Calculated properties

Task: estimate the HSE06//r2SCAN+rVV10 result for the removal of one surface atom as GeH4(g) on Si₀.₅Ge₀.₅(100) with the buckled-dimer p(2×2) reconstruction, originally bare, with an adsorbed H density of 8.2 atoms nm⁻² (cell area 1.23 nm²) (remark: not checked against measurements; a rebuilt layer, which a real surface needn't reach; an upper bound; its electronic state is in doubt; one random arrangement of the alloy).
Answer: energy required for removal at the least strongly held site found, any ligands being taken from the surface 4.25 eV

Task: estimate the DD-PBE0 on HSE06 geometries result for a Zn substitutional on Hf (Zn(Hf)) in ZrHfO₄ (Pc) (polar orthorhombic phase, Hf and Zr in alternate (001) planes, charge -1, spin 1/2, about C1 symmetry, nucleus: O with 1 Hf at 2.00 Å, 1 Zr at 2.09 Å and 1 Zn at 2.16 Å, 2.68 Å from the atom with the most spin) (remark: this charge is never the stable one; the sign means little, as η is near 1).
Answer: nuclear quadrupole coupling constant of ¹⁷O -1.25 MHz

Q: What does r²SCAN give for an O atom (bonded to 2 In and 1 Zn; to 1 In, 1 Ga and 1 Zn without the defect; 2.05 Å from the defect) at an O vacancy with one H 3.2 Å away (charge -1; as H on metal; the missing O was bonded to 1 In, 1 Ga and 1 Zn; the metals nearest to the vacant site are In at 1.7 Å, In at 2.0 Å, In at 2.3 Å, Zn at 2.3 Å and Zn at 3.7 Å) in a-InGaZnO (In:Ga:Zn = 5:1:6) (remark: not checked against measurements; a learned potential made the glass; the structure isn't a minimum in HSE06; metals trap two of the electrons, and in HSE06 such forms are almost never as stable as charge +1; without the cell's charged background, about 0.2 eV higher per unit of positive charge; with the core hole its sign may differ)?
A: The O 1s binding energy shift in the initial-state approximation, relative to the O mean in the pristine film is 0.01 eV and the initial-state contribution to the O 1s binding energy shift, referenced to the same atom with no defect present is 0.28 eV.

Task: estimate the LAK on r2SCAN geometries result for a Ga atom (bonded to 5 O at 1.85 to 2.04 Å) in a-InGaZnO (In:Ga:Zn = 3:2:1) (pristine, quenched model 3) (remark: such values missed their lab check; a learned potential made the glass).
Answer: ⁷¹Ga quadrupolar coupling constant C_Q 10.1 MHz